| Compound | Space group | Theory | Result |
|---|---|---|---|
| hexagonal Sc-Pd-In compound Sc3Pd2In3 | P-62m | DFT (r2SCAN) | unscreened plasma energy of free electrons 3.91 eV; least unscreened plasma energy over polarisations 2.96 eV; lowest plasmon 12.28 eV; plasmonic quality −ε1/ε2 at 633 nm 0.29; sunlight absorbed by an opaque piece 39 %; daylight through a 10 nm film 28 % |
| monoclinic CaMg3Si4O12 | C2 | DFT (r2SCAN) | volume 10.8 Å³/atom |
| Y5Zn2In | I4/mcm | DFT (r2SCAN) | net magnetic moment 0.12 μB/atom |
| Fe2Pd9Sn | P4/mmm | DFT (r2SCAN) | theoretical band gap with spin-orbit coupling 0.00 eV |